First-principles data

Calculations on BaAu [Pnma, orthorhombic] (r2SCAN-relaxed structure, b < c < a) with PBEsol yield a ⟨vF⟩ of 4.37 ×10⁵ m/s.
Calculations on Zr3Ga5 [Cmcm, orthorhombic] (at the r2SCAN equilibrium geometry, lattice constants ordered b < a < c) with PBEsol yield a ⟨vF⟩ of 4.26 ×10⁵ m/s.
Calculations on A15 Mo3Ga [Pm-3n] (r2SCAN structure) with r²SCAN+SOC yield a ⟨vF⟩ of 5.07 ×10⁵ m/s.
Calculations on SrGaSn [P63/mmc, hexagonal] (at the r2SCAN equilibrium geometry) with r2SCAN yield a ⟨vF⟩ of 5.29 ×10⁵ m/s.
With r²SCAN+SOC, we obtain for LaNi4Si [Cmmm, orthorhombic] (after r2SCAN structural relaxation, unit cell with c < a < b) a ⟨vF⟩ of 3.72 ×10⁵ m/s.
With PBEsol, we obtain for rock-salt ScP [Fm-3m, cubic] (at the r2SCAN equilibrium geometry) a ⟨vF⟩ of 7.27 ×10⁵ m/s.
Calculations on MgZn2-type ZrRu2 (at the r2SCAN equilibrium geometry) with HSE06 yield a ⟨vF⟩ of 3.23 ×10⁵ m/s.
With r²SCAN+SOC, we obtain for La3Ni3Zn [Cmcm, orthorhombic] (r2SCAN-relaxed structure, a < b < c) a ⟨vF⟩ of 3.00 ×10⁵ m/s.
With PBEsol, we obtain for ScIrGe [Pnma, orthorhombic] (at the r2SCAN equilibrium geometry, lattice constants ordered b < a < c) a ⟨vF⟩ of 3.06 ×10⁵ m/s.
Calculations on rock-salt LaS [Fm-3m, cubic] (at the r2SCAN equilibrium geometry) with r2SCAN (remark: without dispersion, so weakly bound layers or chains may lie too far apart) yield a ⟨vF⟩ of 7.85 ×10⁵ m/s.
With r²SCAN+SOC, we obtain for ε1-Cu3Ge [Pmmn, orthorhombic] (geometry optimized at the r²SCAN level, axis convention a < c < b) a ⟨vF⟩ of 9.63 ×10⁵ m/s.
Calculations on Ca3AuN [Pm-3m] (r2SCAN structure) with r2SCAN yield a ⟨vF⟩ of 5.17 ×10⁵ m/s.
Calculations on cubic Laves phase NbBe2 (at the r2SCAN equilibrium geometry) with r²SCAN+SOC yield a ⟨vF⟩ of 3.33 ×10⁵ m/s.
Calculations on LiIn [Fd-3m, cubic] (at the r2SCAN equilibrium geometry) with r2SCAN (remark: the lattice has imaginary phonons at 295 K in one or more functionals) yield a ⟨vF⟩ of 7.65 ×10⁵ m/s.
Calculations on L12 ZrIr3 [Pm-3m] (r2SCAN structure) with PBEsol yield a ⟨vF⟩ of 6.09 ×10⁵ m/s.
With PBEsol, we obtain for Au4Al [P213, cubic] (at the r2SCAN equilibrium geometry) a ⟨vF⟩ of 5.76 ×10⁵ m/s.